PBE+D3 predicts that AlIn3P4 (P-43m) has an enthalpy of formation of -0.34 eV per atom.